Simulation summary

LDA run on hexagonal WBeB [P-6m2] finished: depth of absorption at 30.4 nm by TDDFT = 22.4 nm, depth of absorption at 58.4 nm by TDDFT = 6.8 nm, reflectance at 30.4 nm by TDDFT = 0.30 %, reflectance at 58.4 nm by TDDFT = 44.1 %
LDA run on rhombohedral V2MoRh9 [R3m] finished: depth of absorption at 30.4 nm by TDDFT = 10.3 nm, depth of absorption at 58.4 nm by TDDFT = 4.2 nm, reflectance at 30.4 nm by TDDFT = 1.87 %, reflectance at 58.4 nm by TDDFT = 27.4 %